With RPBE on r²SCAN geometries, we obtain for amorphous Ru50Ta50 with one Ru atom replaced by Hf (mean over sites) (remark: the same calculation in r2SCAN missed its lab check; a learned potential made the glass; only 2 sites gave a value; sites were chosen for an easy hop of the host's atom) an activation energy of the vacancy hop relative to Ru's own (barrier difference less binding) of -0.67 eV.

Calculations on the gas-phase ligand exchange Pt(acac)2 + SiH2Cl2 → Pt(acac)Cl + SiH2ClOC(CH3)(CHC(CH3)(O)) (acac: acetylacetonate) with ωB97M-V//ωB97X-D3(BJ) (remark: not checked against measurements) yield a transition-state enthalpy at 298 K (relative to the separated reactants, singlet path, step 2 of 2) of 79.5 kJ/mol.

With HSE06 on r²SCAN geometries, we obtain for an O atom (bonded to 3 In and 1 Zn at 1.94 to 2.42 Å) in amorphous InZnO_x (In/Zn = 2/1) (defect-free, quenched sample 1) (remark: such values missed their lab check; a learned potential made the glass) a quadrupole coupling C_Q of ¹⁷O of -3.09 MHz.

With r²SCAN+rVV10, we obtain for the band of the bend of OH bonded to two Al (mixed with the bend of OH bonded to two Al and Hf; the 3rd highest in wavenumber of 4 such; 5 modes per cell) at the reacting site after the step O-H* + O-HfCl3* → (O)2HfCl2* + HCl (earlier: HfCl4 binds at O-H and loses Cl as HCl) on hydroxylated α-Al2O3(0001) with a bridging OH density of 15.3 nm⁻² (1.4 nm² cell) (remark: the product may have lower forms; less sure, as it couples to atoms that were held) a share of the named motion in the band of 77 %.

With PBE0-D3(BJ)//ωB97X-D3(BJ), we obtain for gaseous Ru(acac)2 (name: bis(acetylacetonato)ruthenium) (remark: not checked against measurements) a vertical ionization energy of 6.55 eV, a vertical electron affinity of 1.00 eV, an adiabatic electron affinity of 1.04 eV and an anion vertical detachment energy of 1.04 eV.

With ωB97M-V//ωB97X-D3(BJ), we obtain for the gas-phase dissociative ionization e⁻ + RuH2Cl2 → RuH2Cl + Cl⁺ + 2 e⁻ (remark: not checked against measurements; a species has a lower, rearranged form) a thermochemical threshold energy at 0 K of 16.60 eV.

With r²SCAN, we obtain for zinc at the Σ13 (431)[-111] symmetric tilt boundary of body-centered cubic Mo (one solute atom per 1.01 nm²) (remark: this method missed its lab check) a segregation energy from a substitutional site in bulk Mo (negative if bound) (most stable site) of -0.43 eV.

Calculations on O_i-O_i in monoclinic ZrO2 [P21/c] (charge +1, spin 1/2, about C1 symmetry, nucleus: O with 1 O at 1.45 Å and 3 Zr at 2.19 to 2.30 Å, part of the defect, 4.73 Å from the atom with the most spin) with r²SCAN on HSE06 geometries yield a quadrupole coupling eQVzz/h of ¹⁷O of -17.6 MHz and a net spin on the atom (in its Voronoi cell) of 0.000 electrons.

Calculations on the reaction SiCl3F* → SiCl2F* + Cl* on Mo/Si-terminated tetragonal MoSi2(110) with rev-vdW-DF2 (remark: the saddle has no imaginary mode on a rigid slab; the barrier may be too low, as DFT didn't follow the whole path) yield a Si-Cl distance in the transition state (breaking bond) of 3.65 Å, a net Bader charge on the adsorbate in the transition state of -1.16 e and a zero-point correction to the forward barrier of -0.01 eV.

With r²SCAN+rVV10, we obtain for InMe3 adsorbed on fluorinated rutile SnO2(110), with 4.7 terminal F and 4.7 bridging F per nm² (coverage 0.78 per nm², reacted: split into InC2H6 (on F) and CH3 (on F), 1 In-C bond opened) (remark: electrons probably enter the slab's conduction band, so it's sensitive to the cell and method) a shortest bond from adsorbate In to surface F of 2.20 Å and a shortest bond from adsorbate C to surface F of 1.45 Å.

With HSE06-D3(BJ)//r²SCAN+rVV10, we obtain for the reaction MoCl5 → MoCl4* + Cl* at a full inhibitor layer of acetylacetone (enol) (bound by Hacac + OH* → C5H7O2* + H2O; 2.0 per nm²), less one molecule per cell, on non-crystalline TiO2 with 4.1 surface OH groups per square nanometer (1.46 nm² cell) (remark: not checked against measurements; from a constrained structure, not a true saddle; one patch of a glass that a learned potential made; the true top may be higher) a transition-state energy (relative to the separated reactants) of -0.82 eV, an activation barrier (from the adsorbed state) of 0.56 eV and a shift of the transition-state energy by the inhibitor (inhibited less uninhibited surface, each at its best site) of 0.75 eV.

Calculations on the reaction CH2CHCHCH2* → CH2CHCCH2* + H* on Ru(10-15) with harmonic transition-state theory on RPBE//rev-vdW-DF2 yield a log10 of the forward rate constant in s⁻¹ (200 °C) of 1.4, a log10 of the forward rate constant in s⁻¹ (300 °C) of 3.4, a log10 of the forward rate constant in s⁻¹ (400 °C) of 4.8, a log10 of the backward rate constant in s⁻¹ (300 °C, per site at unit coverages) of 7.0 and a log10 of the reaction probability per collision from the gas (300 °C) of 0.0.

With r²SCAN, we obtain for an extra Mo atom in phosphosilicate glass with one P to eight Si (mean over cells' lowest sites) (remark: not checked against measurements; the glass is a bond-switching model) a transition level above valence band (+3/+2) of 0.65 eV, a transition level above valence band (+2/+1) of 2.20 eV and a transition level above valence band (+1/0) of 2.34 eV.

Calculations on an In atom (bonded to 5 O; 3.38 Å from the defect) at interstitial H (charge -1; as H on metal; nearest metals In at 1.8 Å, In at 2.7 Å, In at 2.7 Å, In at 3.1 Å and In at 3.1 Å) in amorphous InGaZnO_x (In/Ga/Zn molar ratio 10/1/1) with r²SCAN (remark: not checked against measurements; a learned potential made the glass; usually not the lowest form at this charge; without the cell's charged background, about 0.2 eV higher per unit of positive charge; with the core hole its sign may differ) yield an initial-state In 1s binding-energy shift (relative to its element's mean in the defect-free film) of 0.25 eV and an initial-state In 1s binding-energy shift (relative to the same atom without the defect) of -0.03 eV.

Calculations on a pair of neutral P and Ag atoms in vacuum (lowest electronic state found, relative to the separate atoms) with scalar-relativistic MP2 (remark: not checked against measurements) yield an interaction energy (1.2 Å apart) of 40.19 eV, an interaction energy (1.3 Å apart) of 25.21 eV, an interaction energy (1.4 Å apart) of 15.47 eV, an interaction energy (1.5 Å apart) of 9.234 eV, an interaction energy (1.6 Å apart) of 5.092 eV and an interaction energy (1.8 Å apart) of 0.714 eV.

Calculations on an O atom (bonded to C and Al; one of 6 alike) of gaseous tris(acetylacetonato)aluminium (Al(acac)3) (isolated molecule) with r²SCAN+rVV10 yield a bond length O-C of 1.27 Å and a bond length O-Al of 1.88 Å.

With r²SCAN+rVV10 on rev-vdW-DF2 geometries, we obtain for Ir (single atom) / free-standing pristine 1L 1H-NbS2 (remark: not checked against measurements; noisy, as this method makes the sheet falsely magnetic) a barrier to pass through the sheet from its deepest site of 3.25 eV.

Calculations on Ti in place of Al at the 180° domain wall on (11-20) in wurtzite AlN (the armchair inversion boundary, charge +1, one defect per 107 Å² of wall) with r²SCAN on r²SCAN+rVV10 geometries (remark: not checked against measurements; uncorrected for its images' field, which can attract the wall) yield a binding energy to the wall (positive if they attract) of 0.073 eV and a size of its energy difference between the two domains of 0.000 eV.

With PBEsol on HSE06 geometries, we obtain for H_i-H_i in tetragonal HfSiO4 [I41/amd] (charge -1, spin 1/2, about C2 symmetry, nucleus: Si with 4 O at 1.63 to 1.64 Å, 2.22 Å from the atom with the most spin, mean of 2 alike) (remark: this charge is never the stable one; the isotropic part lacks core polarization) an isotropic ²⁹Si hyperfine coupling a of 4.43 MHz and an axial ²⁹Si hyperfine coupling b (A∥ = a + 2b) of -1.19 MHz.

With ωB97M-V//ωB97X-D3(BJ), we obtain for NH2⁻ formation from Sn(NH2)2 by gas-phase DEA with loss of neutral Sn(NH2) (remark: not checked against measurements) a thermochemical threshold energy at 0 K of 2.55 eV.

Calculations on an O atom (bonded to 2 Ga and 2 Zn; 3.61 Å from the defect) at interstitial H (charge -1; as H on metal; nearest metals Ga at 1.7 Å, Zn at 1.7 Å, Ga at 2.5 Å, Zn at 2.7 Å and Ga at 3.0 Å) in amorphous InGaZnO_x (In/Ga/Zn molar ratio 1/2/1) with r²SCAN (remark: not checked against measurements; a learned potential made the glass; usually not the lowest form at this charge; includes a lasting rearrangement of the glass; without the cell's charged background, about 0.2 eV higher per unit of positive charge; with the core hole its sign may differ) yield an initial-state O 1s binding-energy shift (relative to its element's mean in the defect-free film) of 0.05 eV and an initial-state O 1s binding-energy shift (relative to the same atom without the defect) of 0.19 eV.

With PBE0-D3(BJ)//ωB97X-D3(BJ), we obtain for the reaction of MoCl5 with N2H4 to form Mo(NH2NH)Cl4 and HCl in the gas phase (remark: the same calculation in ωB97M-V missed its lab check on activation energies) an activation enthalpy at 298 K (from separated reactants, doublet path) of -38.4 kJ/mol.

Calculations on Cu in fcc Rh (at the Σ7 (321)[-111] STGB) (substituting for Rh, 1.23 solute atoms per nm²) with LAK + Landauer transport (remark: the same calculation in r2SCAN missed its lab check on pure metals' clean boundaries; may not be converged) yield a specific resistance added to the clean boundary's of -0.016 fΩ m², a specific resistance of 0.479 fΩ m², a mean electron reflection probability of 52.7 % and a Landauer conductance per area of 1.101 ×10¹⁵ S/m².

With RPBE//r²SCAN+rVV10, we obtain for the etch step (*O)SiF3 + ClF3(g) → *OClF2 + SiF4(g) (ClF3 breaking the last Si-O back bond; once the site has reacted with 1 HF) on non-crystalline SiO2 bearing 4.1 fluorine atoms per nm² (at the Si that starts bonded to F at 1.56, F at 1.57, F at 1.57 and O at 1.61 Å, whose 1.61 Å bond breaks, 1.45 nm² cell) (remark: not checked against measurements; one patch of a glass that a learned potential made; one site of one small amorphous model; other bonds change too; the surface is metastable, as it has a lower form) a reaction energy (from the separated reactants to the separated products) of -0.11 eV and a reaction energy (from the separated reactants to the adsorbed products, before desorption) of 0.11 eV.

Calculations on vanadium (V, which isn't a vacancy) on La's site in hexagonal La2O3 [P-3m1] with r²SCAN with HSE06 band edges (remark: this method missed its lab check on levels) yield a zero phonon line (hole capture at charge +1) of 2.74 eV, a relaxation energy (hole capture at charge +1) of 1.21 eV, a mean phonon energy (hole capture at charge +1) of 68 meV, a lower bound on the Huang Rhys factor (hole capture at charge +1) of 17.8, a classical barrier to nonradiative capture (hole capture at charge +1) of 0.48 eV and an emission width at 300 K (hole capture at charge +1) of 0.73 eV.

Calculations on the electron-capture-induced dissociation of vapor-phase Sn(O2CH) into O2CH and Sn⁻ with PBE0-D3(BJ)//ωB97X-D3(BJ) (remark: not checked against measurements) yield a thermochemical threshold energy at 0 K of 2.73 eV.

With HSE06, we obtain for interstitial Ni inside the layer in free-standing monolayer 1T-PtSe2 (remark: not checked against measurements) a binding energy of the free neutral atom to the sheet (positive if bound) of 1.86 eV.

With r²SCAN-D4//ωB97X-D3(BJ), we obtain for gaseous SnCl(OH) (name: chloro(hydroxo)tin) (remark: not checked against measurements) a vertical ionization energy of 10.02 eV, an adiabatic ionization energy of 9.61 eV, a vertical electron affinity of 0.89 eV, an adiabatic electron affinity of 1.13 eV and an anion vertical detachment energy of 1.24 eV.

With DD-RSH-CAM, we obtain for the point defect Si_N in monoclinic ordered Ga0.125Al0.875N [Cm] (an ordered alloy, on the 2a site with 3 Al + 1 Ga neighbours at a mean 1.91 Å) (remark: this method missed its lab check on levels) an emission width at 300 K (electron capture at charge 0) of 0.57 eV.

Calculations on a Cl atom (bonded to Si of the surface; one of 2 alike) of reacted HfCl4 (split into Cl2Hf (on Si) and 2 × Cl (on Si)) on Si(100)-p(2×2) (clean, buckled dimers) (coverage 0.85 per nm²) with PBEsol ΔSCF on r²SCAN+rVV10 geometries (remark: not checked against measurements; other products may be lower) yield a core-level Cl 2p3/2 binding-energy shift (relative to Cl bonded to Hf in gaseous HfCl4) of -2.28 eV.

With rev-vdW-DF2, we obtain for InMe3 adsorbed on bare CoSi2(111), ending in a Si-Co-Si trilayer (coverage 0.91 per nm², intact) (remark: at best metastable, as a reacted form is lower in r2SCAN+rVV10) a shortest bond from adsorbate In to surface Co of 2.97 Å.

Calculations on monoclinic ZrO2 (P21/c) alloyed with Ce at 6.25% of the metal sites (clamped to the polar phase's (001) plane at -2% biaxial strain, in its own lowest orientation, one quasi-random Zr30Ce2O64 cell) with r²SCAN+rVV10 (remark: not checked against measurements) yield a mean static permittivity (at fixed strain) of 19.7, a static permittivity normal to the film (at fixed strain, with its long axis along the film's normal and its twofold axis in the film's plane) of 16.9, a mean optical permittivity of 5.03, a lowest principal static permittivity (at fixed strain) of 16.7, a middle principal static permittivity (at fixed strain) of 20.6 and a highest principal static permittivity (at fixed strain) of 21.7.